DFT results

Q: What does r²SCAN molecular dynamics give for one impact of a neutral 50 eV Ne atom on surface-fluorinated monoclinic HfO<sub>2</sub>(-111) (F areal density 18.3 nm⁻²) (polar angle 0°, aim 0.1 Å from highest Hf, trajectory clearing F at 1.8 Å above the top by 0.54 Å and Hf at the top by 0.10 Å, T<sub>slab</sub> = 0 K) (remark: one trajectory, not a mean)?
A: The greatest depth of the Ne (below the host's highest atom, negative above it) is -1.35 Å, the closest approach of the projectile to any F atom is 1.14 Å, the closest approach of the projectile to any Hf atom is 2.02 Å, the closest approach of the projectile to any O atom is 1.58 Å, the greatest recoil energy of any of the slab's O atoms is 4.15 eV and the greatest recoil energy of any of the slab's Hf atoms is 0.90 eV.

Q: What does DFT-HSE06 give for Ta on Al's site in alpha-Al2O3 (space group R-3c) (charge 0, spin 1, about C3 symmetry, nucleus: O with 3 Al at 1.81 to 1.97 Å and 1 Ta at 2.05 Å, 2.05 Å from the atom with the most spin, mean of 3 alike)?
A: The isotropic ¹⁷O hyperfine coupling a is 1.86 MHz, the axial ¹⁷O hyperfine coupling b (A∥ = a + 2b) is 2.37 MHz, the quadrupole coupling eQVzz/h of ¹⁷O is 1.91 MHz, the field-gradient asymmetry η is 0.77, the net spin on the atom (in its Voronoi cell) is 0.099 electrons and the net p spin on the atom (in its PAW sphere) is 0.021 electrons.